SiH4/H:4H-SiC(000-1), with each top-layer C bonded to a single H, coverage 1.02 per nm², intact
functional: RPBE-D3//r2SCAN+rVV10
remark: not checked against measurements
adsorption energy (negative if bound): -0.20 eV

PhSH adsorbed on TiN(111), with a full layer of NH in the places of the next N, coverage 1.08 per nm², intact
functional: r2SCAN+rVV10
remark: not checked against measurements; an idealized termination
adsorption energy (negative if bound): -0.62 eV

AlH(CH3)2 adsorbed on Al-terminated θ-CuAl2(001) precovered with 2.2 acac per nm², 1.83 nm² cell, acac: acetylacetonate
functional: rev-vdW-DF2
remark: this method missed its lab check on clean surfaces; the surface itself rearranges; the layer rearranges into a lower form than its reference
adsorption energy E_ads (negative = bound): -1.42 eV

CH3OH on the silicon-terminated (021) surface of C49-phase TiSi2 (lattice parameters a < c < b)
functional: optB88-vdW//rev-vdW-DF2
remark: the same calculation in rev-vdW-DF2 missed its lab check
adsorption energy E_ads (negative = bound): -0.52 eV
E_form (ref. CH4(g), H2O(g), H2(g)): 0.63 eV

Sn(NMe2)4 adsorbed on β-Si3N4(0001) with 6.0 F and 6.0 NH per nm², coverage 0.67 per nm², intact
functional: r2SCAN+rVV10 in VASP
remark: not checked against measurements
adsorption energy (negative if bound): -0.73 eV

atomic O adsorbed on a free monolayer of MoS2, coverage 0.72 per nm²
functional: ωB97M-V//r2SCAN+rVV10
remark: not checked against measurements
adsorption energy (negative if bound): -3.06 eV
E(adsorbate/surface) − E(surface) − ½E(O2): -0.39 eV

CuI on the (111) surface of copper
functional: rev-vdW-DF2
remark: this method missed its lab check
adsorption energy E_ads (negative = bound): -2.61 eV
formation energy referenced to solid Cu and gas-phase HI and H2: -0.95 eV

AlCl3 on the bare ruthenium (0001) surface, coverage 0.99 per nm², intact
functional: RPA@PBEsol//r2SCAN+rVV10
remark: not checked against measurements; counts from the monomer, though the vapour can be largely dimers; at best metastable, as a reacted form is lower in r2SCAN+rVV10
adsorption energy (negative if bound): -2.02 eV